Simulation summary

NbIr$_{2}$ [C2/m, no. 12] was studied in MACE-MPA-0 (machine-learned potential) (remark: without LO-TO splitting), where its top optical phonon equals 197 cm⁻¹.
Within PET-OMat-S+D3(BJ) (machine-learned potential), AgNaIn2Te4 [I-42m] (remark: without LO-TO splitting) is found to have a top optical phonon of 199 cm⁻¹.
Within MACE-MPA-0 (machine-learned potential), ScNi$_{3}$Si$_{2}$ [P6/mmm, no. 191] (remark: without LO-TO splitting) is found to have a top optical phonon of 397 cm⁻¹.
Within PET-OMAD-S (machine-learned potential), Al$_{5}$N$_{3}$As$_{2}$ [R3m, no. 160] (remark: without LO-TO splitting) is found to have a top optical phonon of 765 cm⁻¹.
C$_{4}$H$_{5}$NO$_{4}$Se [P$\bar{1}$, no. 2] was studied in rVV10 (remark: without LO-TO splitting), where its top optical phonon equals 3138 cm⁻¹.
Ga$_{2}$AlP$_{2}$As [I4/mmm, no. 139] was studied in BEEF-vdW (remark: without LO-TO splitting), where its top optical phonon equals 253 cm⁻¹.
Ti$_{2}$WRu$_{3}$Si$_{3}$ [Amm2, no. 38] was studied in PET-OMat-S (machine-learned potential) (remark: without LO-TO splitting), where its top optical phonon equals 442 cm⁻¹.
Within DFT-PBEsol, wurtzite AlP [P63mc] (-1.5% biaxial strain in the (0001) plane) (remark: without LO-TO splitting) is found to have a top optical phonon of 446 cm⁻¹.
Pd$_{3}$Fe [P6$_{3}$/mmc, no. 194] was studied in EAM (force field) (remark: without LO-TO splitting), where its top optical phonon equals 224 cm⁻¹.
La$_{6}$Co$_{2}$Mn [P$\bar{3}$1m, no. 162] was studied in DFT-PBEsol (remark: without LO-TO splitting), where its top optical phonon equals 137 cm⁻¹.
Nb$_{8}$Cr [I4/mmm, no. 139] was studied in PET-OMat-S (machine-learned potential) (remark: without LO-TO splitting), where its top optical phonon equals 203 cm⁻¹.
Gd9ZnGa2 [Cmmm] was studied in SevenNet-0 (machine-learned potential) (remark: without LO-TO splitting), where its top optical phonon equals 118 cm⁻¹.